Calculated properties

According to DFT-PBEsol, substitutional In on the Pb site (InPb) (site 2 of 3) in tetragonal CdPb$_{6}$Te$_{7}$ [I4/mmm] (on 1 of 12 sublattice sites) has a substitution energy of 0.37 eV.